Crystal	Symmetry	Theory	V/N [Å³ per atom]
La2Ta3Nb3O18	P-6	DFT (r2SCAN)	17.5
TiCoGe	P4/nmm	DFT (r2SCAN)	14.0